InAl₃P₂Sb₂ (Cmm2) was studied in hybrid DFT (HSE06) (remark: doubtful: it includes the strain energy of another functional's geometry), where its energy of formation equals -0.37 eV/atom.